* Si(100)-(2×1), with one OH and one H on each dimer, and every OH on the same side of the row, reaction O-H* + MgCp2 → O-Mg(C5H5)* + CpH (first ligand exchange), 1.18 nm² cell: HSE06-D3(BJ)//r2SCAN+rVV10 (remark: not checked against measurements; a ligand has slipped in that state) ΔE_ads of the pre-reaction complex (negative when bound) -0.82 eV
* SiO2(101) (α-cristobalite) with a trimethylsilyl (TMS) coverage of 2.4 nm⁻², bound through O, and an OH coverage of 2.4 nm⁻², etch step (*O)Si(CH3)3 + H2O(g) → *OH + Si(CH3)3(OH)(g) (H2O breaking the last Si-O back bond), 1.63 nm^2 surface supercell: HSE06-D3(BJ)//r2SCAN+rVV10 (remark: not checked against measurements) ΔE_ads before reaction (negative if bound) -0.75 eV, reaction energy from the separated reactants to the separated products 0.22 eV, reaction energy to the adsorbed products, referenced to the separated reactants, excluding desorption -0.72 eV, product desorption energy 0.94 eV
* clean Si(001)-(2×1) surface, reaction SiHCl3(g) → SiCl3* + H* (dissociative adsorption) at neighbouring atoms of two dimers in one row (bare Ge and bare Ge), periodic surface cell, 2.36 nm²: rev-vdW-DF2//r2SCAN+rVV10 (remark: not checked against measurements) adsorption energy of the reactant before it reacts (negative values mean binding) -0.43 eV
* Br/Ge(001)-(2×1), reaction H2(g) + Br* → H* + HBr(g) (exchange with a surface group; the two bonds swap partners) at a surface Ge atom, periodic surface cell, 2.56 nm²: HSE06-D3(BJ)//r2SCAN+rVV10 (remark: not checked against measurements) adsorption energy of the reactant before it reacts (negative values mean binding) -0.05 eV, reaction energy from separated reactants to separated products 0.76 eV, reaction energy to the adsorbed product state, referenced to the separated reactants, before desorption 0.50 eV, desorption energy of the gaseous product 0.25 eV